DFT results

[r2SCAN] Ti3WIr4 (space group I4/mmm): modulus of rigidity = 98 GPa, Young modulus = 263 GPa
[PBEsol] BeIr₄Si₂ (space group Pnma): modulus of rigidity = 114 GPa, Young modulus = 302 GPa
[r2SCAN] SnAl₂S₄ (space group I4): modulus of rigidity = 22 GPa, Young modulus = 52 GPa
[r2SCAN] LaAcSb2 (space group R-3m): modulus of rigidity = 32 GPa, Young modulus = 80 GPa
[r2SCAN+rVV10] Mg₅Bi₄Y₁₅AsSe₁₅ (space group P4/mmm): modulus of rigidity = 36 GPa, Young modulus = 92 GPa
[r2SCAN] ZrHf₂O (space group Cc): modulus of rigidity = 78 GPa, Young modulus = 200 GPa
[r2SCAN] ThY₃N₄ (space group Pm3̄m): modulus of rigidity = 114 GPa, Young modulus = 280 GPa
[r2SCAN] Ag₄Mg₂Sr (space group I4/mmm): modulus of rigidity = 22 GPa, Young modulus = 59 GPa
[PBEsol] Sc₅Se₄ (space group R3̄m): modulus of rigidity = 46 GPa, Young modulus = 116 GPa
[r2SCAN] MgHf2CoNi2Sb3 (space group Pnma): modulus of rigidity = 44 GPa, Young modulus = 116 GPa
[r2SCAN+U] MoSmO₃ (space group R3̄): modulus of rigidity = 47 GPa, Young modulus = 129 GPa
[r2SCAN+U] PbHfV2O8 (space group P-1): modulus of rigidity = 40.5 GPa, Young modulus = 108 GPa
[r2SCAN+rVV10] AuGaO2 (space group R-3m): modulus of rigidity = 60 GPa, Young modulus = 162 GPa
[r2SCAN+rVV10] LiIrIn2 (space group Fm-3m): modulus of rigidity = 45 GPa, Young modulus = 120 GPa
[r2SCAN+rVV10] GaMg₂SbTe₂ (space group P3m1): modulus of rigidity = 18 GPa, Young modulus = 46 GPa
[r2SCAN] Fe₄ZrY (space group F4̄3m): modulus of rigidity = 70 GPa, Young modulus = 174 GPa